Computed values

| formula | space group | case | theory | remark | result |
|---|---|---|---|---|---|
| S1 Se3 Si1 Sn2 | No. 8 | - | PET-OMAD-S (machine-learned potential) | - | formation energy from the elements -0.41 eV atom⁻¹ |
| Ag2 Ba1 Se2 Si1 Te2 | No. 42 | - | PBEsol+SOC | doubtful: the gap is so narrow that the bands may be inverted | hole effective mass (harmonic mean over directions) 0.396 m₀ |
| Y8Al | I4/mmm | (110) surface, 22.1 Å film | PBEsol | - | surface energy per unit area 1.07 J/m2 |
| Ag2 Cl5 Mn1 | No. 1 | Mn(Ag)× (4-fold site), 32-atom cell, from the pure elements | PBEsol | - | defect formation energy -1.02 eV |
| Ca6SnSiNF | F-43m | - | HSE06 | - | average volume per atom 22.8 Å3/atom |
| (100) Co1 Cu2 Pt1 surface | No. 119 | 3.7 Å film | PBEsol | - | surface energy per unit area 2.03 J/m2 |
| (110) L21 DyAg2In surface | - | 4.9 Å film | PET-OMat-S (machine-learned potential) | - | surface energy per unit area 0.88 J/m2 |
| Ca1 Mg8 Pd4 | No. 12 | Zr(Ca), 1 in 4 | PBEsol | - | a-axis lattice constant 10.87 Å; cell length b 9.310 Å; unit-cell parameter c 5.609 Å; mean dopant-site bond length (CN = 20) 3.410 Å; relative change in mean atomic volume -1.145 % |
| Fe1 H3 Na1 | No. 194 | Li(Fe), 1 in 6 | r2SCAN+SOC | - | DOS near E_F (about ±0.4 eV) 0.217 states/eV per atom; net magnetic moment of the simulation cell (spin only) 8.998 μ_B; maximum site-projected spin moment 3.293 μ_B; magnitude of the largest atomic orbital magnetic moment 0.271 μ_B |
| (101) Cu2 Sc2 Sn1 surface | No. 127 | 7.8 Å film | PBEsol | - | DOS near E_F (about ±0.2 eV) 0.689 states/eV per atom |
| C1 Nb1 Se2 Ta1 | No. 8 | - | r2SCAN-L | doubtful: it includes the strain energy of another functional's geometry | mixing energy relative to Nb2CSe2 and Ta2CSe2 in the R-3m structure -4.331 meV/atom |
| rhombohedral InSe | - | freestanding sheet, 2 layers | PBEsol+D3 | - | energy of cleavage 0.36 J/m2 |
| Ca12 Ge1 O4 Si1 Sn2 | No. 25 | - | PBE0 | - | calculated bandgap energy 1.06 eV |
| (110) Al1 Bi1 Ni2 Ti2 surface | No. 122 | 10.3 Å film | r2SCAN | - | surface energy per unit area 1.82 J/m2 |
| (101) Ca1 Ir1 Ta1 surface | No. 129 | 15.0 Å film | optPBE-vdW | - | DOS near E_F (about ±0.2 eV) 0.839 states/eV per atom |
| (10-10) Al3 Co2 Hf3 Rh1 surface | No. 189 | 5.9 Å film | HSE06 | doubtful | DOS near E_F (about ±0.2 eV) 0.574 states/eV per atom |
| Mg4 O16 S3 Te1 | No. 215 | - | PBEsol | doubtful | hole effective mass (harmonic mean over directions) 3.081 m₀ |
| Fe1 Mn2 Ni6 Pd2 Pt1 | No. 1 | - | HSE06 | doubtful: it includes the strain energy of another functional's geometry | mixing energy relative to Mn2FePtNi8 and Mn2FePtPd8 in the Cm structure 2.858 meV/atom |
| MgSc2Zn | Fm-3m | - | PET-OMAD-S (machine-learned potential) | - | Hill shear modulus 31.29 GPa; VRH Young's modulus 80.02 GPa; elastic tensor component C11 77.41 GPa; elastic tensor component C12 51.72 GPa; elastic tensor component C44 55.91 GPa; Poisson's ratio from the Hill-averaged bulk and shear moduli 0.279 |
| (110) Co3 Zn1 surface | No. 123 | 8.9 Å film | LDA (VWN) | - | DOS near E_F (about ±0.2 eV) 1.300 states/eV per atom; spin polarization P close to the Fermi level -68.62 %; maximum site-projected spin moment 1.850 μ_B |
| (100) Al1 Cu5 Zn2 surface | No. 139 | 3.7 Å film | HSE06 | doubtful: it includes the strain energy of another functional's geometry | surface energy per unit area 1.32 J/m2 |
| tetragonal double perovskite Cs2AgAuCl6 | - | - | rSCAN | - | calculated bandgap energy 0.69 eV |
| Ag1 In1 Mg3 | No. 221 | Ag(In)×, 30-atom cell, from the pure elements | PBEsol | doubtful | defect formation energy -0.31 eV |
| C1 Cr1 N5 Nb5 | No. 6 | - | r2SCAN | not the ground state | DOS near E_F (about ±0.4 eV) 0.371 states/eV per atom; spin polarization P close to the Fermi level 6.43 %; maximum site-projected spin moment 2.750 μ_B |